Calculated properties

compound; system; functional; remark; +1/-1 CTL referenced to the VBM of amorphous InGa3Zn2O8 [eV]
In_Hf defect near the interface between amorphous HfO2 and the amorphous InGa3Zn2O8 beneath it; 5.7 Å deep in the a-HfO2 layer measured from interface 2, bonded to 7 O; TASK; "one site in one model; one charge is only metastable; the glass itself may hold the carrier; includes a wider rearrangement of the stack; involves a charge at which the stack's own anions bond to each other; not converged with the cell's size; the same calculation in HSE06 missed its lab check"; -0.11